Calculated properties

reaction Ru(cyclo[CCHCHCHCHCH])(chd)* → Ru(chd)* + cyclo[CCHCHCHCHCH]* on Ru(0001) precovered with 7.5 CO per nm², 1.59 nm² cell, chd: 1,3-cyclohexadiene by r2SCAN+rVV10//rev-vdW-DF2 (remark: this method puts whole depositions too far uphill) → ΔE of reaction with adsorbates at infinite separation 0.16 eV